Calculated properties

Q: What does r²SCAN give for ZrN (space group Fm3̄m) (stretched along [221], otherwise unconstrained)?
A: The strain energy (at 15% tensile strain) is 245.3 meV/atom, the strain energy (at 17.5% tensile strain) is 320.4 meV/atom, the strain energy (at 20% tensile strain) is 399.3 meV/atom, the strain energy (at 22.5% tensile strain) is 480.4 meV/atom, the strain energy (at 25% tensile strain) is 562.8 meV/atom and the strain energy (at 27.5% tensile strain) is 646.1 meV/atom.

Task: estimate the r²SCAN result for Rh₂Si (space group Pnma) (Co₂Si prototype, b < a < c setting, [010] tensile loading, other stresses relaxed to zero) (remark: past the first instability in r2SCAN).
Answer: strain energy (at 12.5% tensile strain) 107.4 meV/atom, strain energy (at 15% tensile strain) 143.9 meV/atom, strain energy (at 17.5% tensile strain) 182.6 meV/atom, strain energy (at 18.2% tensile strain) 193.3 meV/atom, strain energy (at 18.8% tensile strain) 202.3 meV/atom and strain energy (at 19.4% tensile strain) 211.9 meV/atom

Q: What does r²SCAN give for Al₃Nb (space group I4/mmm) (D0₂₂, [001] uniaxial compression, all other stress components zero)?
A: The strain energy (at 12% compressive strain) is 217.3 meV/atom, the strain energy (at 14% compressive strain) is 291.3 meV/atom and the strain energy (at 16% compressive strain) is 367.8 meV/atom.

Task: estimate the r²SCAN result for an ordered alloy with Ca on 1 of 16 Cu sites in Cu (space group Fm-3m) (neutral Cu15Ca cell of symmetry Im-3m, in tension along [110], other stresses relaxed).
Answer: strain energy (at 7.5% tensile strain) 12.9 meV/atom and strain energy (at 10% tensile strain) 17.7 meV/atom

Q: What does r²SCAN give for GeTe (space group R3m) (polar rhombohedral, (112̄0) plane sheared in the [1̄101] direction, all other stresses relaxed to zero)?
A: The strain energy (at 1.4% shear strain) is 0.7 meV/atom, the strain energy (at 3.5% shear strain) is 4.0 meV/atom and the strain energy (at 5.2% shear strain) is 8.6 meV/atom.

Task: estimate the r²SCAN result for BeSe (space group F4̄3m) (fully relaxed (111)[11̄0] shear deformation).
Answer: strain energy (at 38.5% shear strain) 291.9 meV/atom and strain energy (at 39.4% shear strain) 301.7 meV/atom

Q: What does GGA-PBEsol give for AlNi₃ (space group Pm3̄m) (L12, pulled along [111], free to relax laterally and in shear) (remark: past the first instability in PBEsol)?
A: The strain energy (at 27.5% tensile strain) is 483.9 meV/atom and the strain energy (at 30% tensile strain) is 542.4 meV/atom.

Task: estimate the r²SCAN result for Nb (space group Im-3m) (in shear on (110) along [001], other stresses relaxed) (remark: the structure may change to another form before the highest stress).
Answer: strain energy (at 3% shear strain) 0.4 meV/atom, strain energy (at 3.5% shear strain) 0.4 meV/atom, strain energy (at 7% shear strain) 1.8 meV/atom, strain energy (at 10.5% shear strain) 7.2 meV/atom, strain energy (at 14% shear strain) 17.7 meV/atom and strain energy (at 17.5% shear strain) 33.0 meV/atom

Q: What does r²SCAN give for AlN (space group F4̄3m) (fully relaxed (111)[112̄] shear deformation)?
A: The strain energy (at 21% shear strain) is 92.2 meV/atom, the strain energy (at 24.5% shear strain) is 118.4 meV/atom, the strain energy (at 28% shear strain) is 146.2 meV/atom, the strain energy (at 31.5% shear strain) is 175.5 meV/atom, the strain energy (at 35% shear strain) is 205.8 meV/atom and the strain energy (at 38.5% shear strain) is 235.7 meV/atom.

Q: What does GGA-PBEsol give for Fe (space group Im3̄m) (fully relaxed (110)[001] shear deformation)?
A: The strain energy (at 1.4% shear strain) is 0.9 meV/atom, the strain energy (at 3.5% shear strain) is 5.4 meV/atom, the strain energy (at 7% shear strain) is 21.0 meV/atom, the strain energy (at 10.5% shear strain) is 44.8 meV/atom, the strain energy (at 14% shear strain) is 74.6 meV/atom and the strain energy (at 17.5% shear strain) is 111.0 meV/atom.

Task: estimate the r²SCAN result for AlCo (space group Pm3̄m) (stretched along [100], otherwise unconstrained) (remark: run without spin, though a magnetic state lies lower at the highest stress; past the first instability in r2SCAN).
Answer: strain energy (at 57.5% tensile strain) 941.4 meV/atom, strain energy (at 60% tensile strain) 1007.8 meV/atom, strain energy (at 62.5% tensile strain) 1074.5 meV/atom, strain energy (at 65% tensile strain) 1140.9 meV/atom, strain energy (at 67.5% tensile strain) 1206.7 meV/atom and strain energy (at 70% tensile strain) 1271.6 meV/atom

Q: What does r²SCAN give for Be (space group P6₃/mmc) (stretched along [0001], otherwise unconstrained)?
A: The strain energy (at 1% tensile strain) is 1.0 meV/atom, the strain energy (at 2.5% tensile strain) is 6.0 meV/atom, the strain energy (at 5% tensile strain) is 22.9 meV/atom, the strain energy (at 7.5% tensile strain) is 46.3 meV/atom, the strain energy (at 10% tensile strain) is 73.2 meV/atom and the strain energy (at 12.5% tensile strain) is 102.1 meV/atom.